DFT results

(001)-oriented Pd₅Al₂ surface (C2/c, #15), 7.1 Å thick layer
functional: r²SCAN
work function: 4.5 eV

tetragonal GeP (I4mm), (110) surface, 10.0 Å film
functional: DFT-LDA
work function: 4.5 eV

CaCo4Sn6 (I-42m), (001) surface, 4.6 Å film
functional: GGA-PBEsol
work function: 4.6 eV

MnPdTe₂ (R3m, #160), freestanding sheet, 2L
functional: HSE
remark: doubtful
work function: 5.2 eV

MnAu2Ag (I-4m2), (100) surface, 6.0 Å film
functional: r²SCAN
work function: 4.5 eV

Ba2Cd (I4/mmm), (110) surface, 8.9 Å film
functional: DFT-LDA
work function: 2.7 eV

(010)-oriented Mg₂Rh₃In surface (Cmmm, #65), 13.2 Å thick layer
functional: HSEsol
work function: 4.4 eV

Au₂Cu₃, (001)-cut slab, ~15 Å thick, outermost Au replaced by Ag
functional: DFT-LDA
work function: 4.4 eV